First-principles data

[r2SCAN+rVV10//rev-vdW-DF2] reaction Ni(Cp)* + H* → Ni* + CpH* on Ni-terminated δ-Ni2Si(100) (axes b < a < c) (remark: the same calculation in rev-vdW-DF2 missed its lab check; the saddle is only one stage's, and another may be higher; DFT didn't follow the whole path): activation energy relative to the separately adsorbed reactants = 0.62 eV